Simulation summary

According to r2SCAN meta-GGA, Ag2Zn2ThSiO4(AsO4)2(101) in No. 142 (remark: perhaps lowered by a distortion) has a surface energy of 1.01 J/m².
According to r2SCAN meta-GGA, Ca2PdO4(111) in No. 55 has a surface energy of 1.41 J/m².